1. hexagonal HfNi3Ge2 in P63/mmc, neutral antisite hafnium on the nickel sublattice (14-fold site), supercell size: 36 atoms: r2SCAN+rVV10 density of states N(E) averaged over approximately EF ± 0.4 eV 0.552 states/eV per atom
2. tetragonal AgCu2Al in P4mm: HSE density of states N(E) averaged over approximately EF ± 0.4 eV 0.210 states/eV per atom
3. Sr2CuO3 in Immm: GGA-PBEsol density of states N(E) averaged over approximately EF ± 0.4 eV 0.127 states/eV per atom
4. A15 triniobium aluminide: WC density of states N(E) averaged over approximately EF ± 0.4 eV 1.290 states/eV per atom
5. hexagonal YRuGa in P-6m2, neutral ruthenium vacancy, supercell size: 36 atoms: HSE density of states N(E) averaged over approximately EF ± 0.4 eV 0.547 states/eV per atom
6. Ru7Ge2Si5 in P4/mmm, Ga substituting for Si (site 2 of 3), 20% Ga: WC density of states N(E) averaged over approximately EF ± 0.4 eV 0.238 states/eV per atom
7. trigonal Ti2CoNi2Si4 in P3m1: SOGGA density of states N(E) averaged over approximately EF ± 0.4 eV 0.354 states/eV per atom
8. W5Al2C3 in R-3m, Mo substituting for W (site 3 of 3), 1 in 20: GGA-PBEsol (remark: doubtful: the cells may differ in a second way, such as a distortion that only some of them made, so their differences needn't come from the stated change) density of states N(E) averaged over approximately EF ± 0.4 eV 0.593 states/eV per atom
9. monoclinic WAl4 in Cm, lead atom occupying an aluminum lattice site (site 4 of 7), 1 out of 24: HSE density of states N(E) averaged over approximately EF ± 0.4 eV 0.186 states/eV per atom
10. trigonal Ag3ZnAl6 in P-3m1, neutral antisite aluminum on the silver sublattice (site 2 of 2), supercell size: 40 atoms: SCAN+rVV10 density of states N(E) averaged over approximately EF ± 0.4 eV 0.318 states/eV per atom
11. CsCl-type ScZn, gallium atom occupying a zinc lattice site, 1 out of 16: HSE density of states N(E) averaged over approximately EF ± 0.4 eV 0.562 states/eV per atom
12. orthorhombic Y2Pt4NiGa3 in C222, gold atom occupying a platinum lattice site (site 2 of 3), 1 out of 12: SG4 density of states N(E) averaged over approximately EF ± 0.4 eV 0.570 states/eV per atom
13. hexagonal Ta3W2N5 in P-6m2, neutral nitrogen vacancy (site 3 of 3), supercell size: 40 atoms: r2SCAN+SOC density of states N(E) averaged over approximately EF ± 0.4 eV 0.365 states/eV per atom
14. nickel, substitutional tantalum atom, 1 out of 27: r²SCAN density of states N(E) averaged over approximately EF ± 0.4 eV 1.127 states/eV per atom, spin polarisation near the Fermi level -70.00 %, total spin magnetic moment of the cell 16.25 μB, largest on-site spin moment 0.856 μB
15. MgZnSn in Cmc21, Ga substituting for Zn, 1 in 8: DFT-LDA density of states N(E) averaged over approximately EF ± 0.4 eV 0.300 states/eV per atom
16. orthorhombic Sr2AgGa4Ge3 in C222, silicon atom occupying a gallium lattice site (site 2 of 3), 1 out of 12: optB88-vdW density of states N(E) averaged over approximately EF ± 0.4 eV 0.341 states/eV per atom
17. orthorhombic MnFe6Ga6 in Immm, neutral gallium vacancy (10-fold site), supercell size: 26 atoms: BEEF-vdW density of states N(E) averaged over approximately EF ± 0.4 eV 0.573 states/eV per atom, spin polarisation near the Fermi level -23.47 %, total spin magnetic moment of the cell 29.52 μB, largest on-site spin moment 3.675 μB
18. tetragonal ScRh2Si2 in I4/mmm, silver atom occupying a rhodium lattice site, 1 out of 10: TM density of states N(E) averaged over approximately EF ± 0.4 eV 0.468 states/eV per atom
19. hexagonal TaMoSi in P-62m: HISS density of states N(E) averaged over approximately EF ± 0.4 eV 0.253 states/eV per atom
20. tetragonal Fr2CuF5 in P4/mmm, neutral francium vacancy, supercell size: 32 atoms: TASK density of states N(E) averaged over approximately EF ± 0.4 eV 0.266 states/eV per atom, spin polarisation near the Fermi level 67.81 %, total spin magnetic moment of the cell 4.499 μB, largest on-site spin moment 0.696 μB
21. monoclinic Sc4AuSeS2 in P2/m, neutral gold vacancy, supercell size: 32 atoms: GGA-PBEsol density of states N(E) averaged over approximately EF ± 0.4 eV 0.589 states/eV per atom
22. orthorhombic ScSe5 in Cmcm: HSE06+D3(BJ) density of states N(E) averaged over approximately EF ± 0.4 eV 0.245 states/eV per atom
23. tetragonal Mg4Co in I4/m, lithium atom occupying a magnesium lattice site, 1 out of 20: SOGGA density of states N(E) averaged over approximately EF ± 0.4 eV 0.644 states/eV per atom
24. YScRhNi in F-43m, Nb substituting for Sc, 1 in 8: r2SCAN+SOC density of states N(E) averaged over approximately EF ± 0.4 eV 0.642 states/eV per atom